With r2SCAN+D4, we obtain for Al1 In1 P2 [I-42d, no. 122] an a-axis length of 5.673 Å and a cell parameter along the c axis of 11.290 Å.

Calculations on aluminum molybdate (Al₂Mo₃O₁₂) [P2₁/c, no. 14] with r2SCAN yield an a-axis length of 15.445 Å, a lattice constant b of 9.054 Å, a cell parameter along the c axis of 15.405 Å and a β of 109.15 °.